{"compound": "V3S3Se2Te", "space_group": "P3m1", "method": "rev-vdW-DF2", "crystal density [g/cc]": 5.129, "mean nearest-neighbor separation [angstrom]": 2.439, "a-axis lattice constant [angstrom]": 3.284, "unit-cell edge length c [angstrom]": 18.53, "V-site bond distance averaged over the first neighbor shell [angstrom]": 2.412}